Computed values

Compound	Case	Method	Remark	Result
formation of [Bi(H<sub>2</sub>PO<sub>4</sub>)(H<sub>2</sub>O)<sub>7</sub>]²⁺ from [Bi(H<sub>2</sub>O)<sub>8</sub>]³⁺ and H<sub>2</sub>PO<sub>4</sub>⁻ in aqueous solution with release of H<sub>2</sub>O	ligand, in any protonation state: phosphate	ωB97M-V/C-PCM//B3LYP-D4 with no outer waters	the same calculation in ωB97M-V/SMD missed its lab check	log K for binding at 25 °C 13.5
C<sub>2</sub>H<sub>8</sub>N<sub>2</sub> binding to [Cu(C<sub>2</sub>H<sub>8</sub>N<sub>2</sub>)(H<sub>2</sub>O)<sub>3</sub>]²⁺ in water (giving [Cu(C<sub>2</sub>H<sub>8</sub>N<sub>2</sub>)<sub>2</sub>(H<sub>2</sub>O)<sub>2</sub>]²⁺ + H<sub>2</sub>O)	ligand, in any protonation state: ethylenediamine	LC-ωPBE-D3(BJ)/SMD//B3LYP-D4 with no outer waters	the same calculation in ωB97M-V/SMD missed its lab check; the method's mean absolute error on like measurements is 8.8 log units	log K for binding at 25 °C 17.3
the aqueous equilibrium [In(H2O)6]³⁺ + C7H5O2⁻ ⇌ [In(C7H5O2)(H2O)5]²⁺ + H2O	ligand, in any protonation state: benzoate	ωB97M-V/SMD//B3LYP-D4 with no outer waters	this method missed its lab check; the method's mean absolute error on like measurements is 8.1 log units	log K for binding at 25 °C 12.0; Δ<sub>r</sub>G° at 25 °C -68.5 kJ mol⁻¹
aqueous equilibrium [Mg(H2O)6]²⁺ + C2H4O7P2⁴⁻ ⇌ [Mg(C2H4O7P2)(H2O)4]²⁻ + 2 H2O	ligand, in any protonation state: 1-hydroxyethane-1,1-diphosphonate	PBE0-D3(BJ)/SMD//B3LYP-D4 with 12 explicit outer waters	the same calculation in ωB97M-V/SMD missed its lab check; the method's mean absolute error on like measurements is 2.2 log units	log K for binding at 25 °C 12.6
conversion of [Zn(H<sub>2</sub>O)<sub>6</sub>]²⁺ to dissolved [Zn(C<sub>2</sub>O<sub>4</sub>)(H<sub>2</sub>O)<sub>4</sub>] in water with uptake of one C<sub>2</sub>O<sub>4</sub>²⁻ and loss of 2 H<sub>2</sub>O	ligand, in any protonation state: oxalate	r²SCAN-D4/SMD//B3LYP-D4 with 12 explicit outer waters	the same calculation in ωB97M-V/SMD missed its lab check; the method's mean absolute error on like measurements is 1.9 log units	log K for binding at 25 °C 6.1
conversion of [Ni(H<sub>2</sub>O)<sub>6</sub>]²⁺ to dissolved [Ni(C<sub>2</sub>H<sub>6</sub>O<sub>7</sub>P<sub>2</sub>)(H<sub>2</sub>O)<sub>4</sub>] in water with uptake of one C<sub>2</sub>H<sub>6</sub>O<sub>7</sub>P<sub>2</sub>²⁻ and loss of 2 H<sub>2</sub>O	ligand, in any protonation state: 1-hydroxyethane-1,1-diphosphonate	ωB97M-V/C-PCM//B3LYP-D4 with no outer waters	the same calculation in ωB97M-V/SMD missed its lab check	log K for binding at 25 °C 24.0
aqueous equilibrium [Cu(NH3)2]⁺ + NH3 ⇌ [Cu(NH3)3]⁺	-	ωB97M-V/SMD//B3LYP-D4 with no outer waters	this method missed its lab check; the method's mean absolute error on like measurements is 8.1 log units	log K for binding at 25 °C 0.0; Δ<sub>r</sub>G° at 25 °C -0.3 kJ mol⁻¹
formation of [Ga(C<sub>3</sub>H<sub>6</sub>NO<sub>2</sub>)(H<sub>2</sub>O)<sub>4</sub>]²⁺ and 2 H<sub>2</sub>O from [Ga(H<sub>2</sub>O)<sub>6</sub>]³⁺ and C<sub>3</sub>H<sub>6</sub>NO<sub>2</sub>⁻ in aqueous solution	ligand, in any protonation state: L-alaninate	r²SCAN-D4/SMD//B3LYP-D4 with 12 explicit outer waters	the same calculation in ωB97M-V/SMD missed its lab check; the method's mean absolute error on like measurements is 1.9 log units	log K for binding at 25 °C 10.1
solution-phase step [Sn(NH<sub>3</sub>)<sub>2</sub>(H<sub>2</sub>O)<sub>2</sub>]²⁺ + NH<sub>3</sub> → [Sn(NH<sub>3</sub>)<sub>3</sub>(H<sub>2</sub>O)<sub>2</sub>]²⁺ (solvent: water)	-	ωB97M-V/SMD//B3LYP-D4 with no outer waters	this method missed its lab check; the method's mean absolute error on like measurements is 8.1 log units	log K for binding at 25 °C 3.3; Δ<sub>r</sub>G° at 25 °C -18.9 kJ mol⁻¹
the aqueous equilibrium [Hg(H2O)6]²⁺ + C2H2N3⁻ ⇌ [Hg(C2H3N3)(OH)(H2O)2]⁺ + 3 H2O	ligand, in any protonation state: 1,2,4-triazole	ωB97M-V/SMD//B3LYP-D4 with 12 explicit outer waters	this method missed its lab check; the method's mean absolute error on like measurements is 1.8 log units	log K for binding at 25 °C 10.5; Δ<sub>r</sub>G° at 25 °C -60.2 kJ mol⁻¹
the aqueous equilibrium [Cu(C2H4NO2)(H2O)] + C2H4NO2⁻ ⇌ [Cu(C2H4NO2)2]⁻ + H2O	ligand, in any protonation state: glycinate	ωB97M-V/SMD//B3LYP-D4 with 12 explicit outer waters	this method missed its lab check; the method's mean absolute error on like measurements is 1.8 log units	log K for binding at 25 °C 5.1; Δ<sub>r</sub>G° at 25 °C -29.1 kJ mol⁻¹
complexation equilibrium [Pb(H<sub>2</sub>O)<sub>6</sub>]²⁺(aq) + C<sub>6</sub>H<sub>5</sub>O<sub>7</sub>³⁻(aq) ⇌ [Pb(C<sub>6</sub>H<sub>5</sub>O<sub>7</sub>)(H<sub>2</sub>O)<sub>2</sub>]⁻(aq) + 4 H<sub>2</sub>O	ligand, in any protonation state: citrate	r²SCAN-D4/SMD//B3LYP-D4 with 12 explicit outer waters	the same calculation in ωB97M-V/SMD missed its lab check; the method's mean absolute error on like measurements is 1.9 log units	log K for binding at 25 °C 11.8